First-principles data

C in Fd-3m, S on C's site next to interstitial C, charge +1, spin 1/2, about C1 symmetry, nucleus: C with 4 C at 1.47 to 1.60 Å, 2.16 Å from the atom with the most spin by r2SCAN on HSE06 geometries (remark: in a test radical the isotropic part was over 25% off the all-electron value) → carbon-13 contact hyperfine coupling 71.3 MHz, axial component b of the carbon-13 hyperfine tensor (A∥ = a + 2b) 5.75 MHz
4H-SiC in P6_3mc, hexagonal, Si–Ti complex (Si_{C}–Ti_{Si}), 4H polytype, charge -1, spin 1/2, on the quasi-cubic site of C and the quasi-cubic site of Si, about Cs symmetry, nucleus: C with 4 Si at 1.92 to 1.97 Å and 1 Ti at 2.36 Å, 2.36 Å from the atom with the most spin by r2SCAN on HSE06 geometries (remark: a mean over unlike nuclei or directions; in a test radical the isotropic part was over 25% off the all-electron value) → carbon-13 contact hyperfine coupling -4.06 MHz, axial component b of the carbon-13 hyperfine tensor (A∥ = a + 2b) 2.62 MHz